{"formula": "bare Ir(111)", "case": "surface Ir atom (bonded to 9 Ir, and to Se of the adsorbate; 0.1 Å above the adsorbate-free surface's top heavy atom; one of 2 alike) beside reacted H2Se (split into Se (on Ir) and 2 × H (on Ir)), coverage 0.98 per nm²", "xc": "PBEsol ΔSCF on r²SCAN+rVV10 geometries", "remark": "its lab check passed, but had no case like this; other products may be lower", "BE(Ir 4f7/2) relative to the Fermi edge with single-line experimental calibration [eV]": 60.53, "EB(Ir 4f7/2) − EB(substrate Ir 4f7/2) [eV]": -0.28}